DFT results

V2O5 [Imm2] (element: O) was studied in r2SCAN+U, where its surface oxygen vacancy formation energy equals 1.92 eV.
Within r2SCAN meta-GGA, interstitial Cu in Mg7Ti10N18 [C2] (remark: may include the filling of a band) is found to have a binding energy Eb of one inserted Cu atom of -0.27 eV.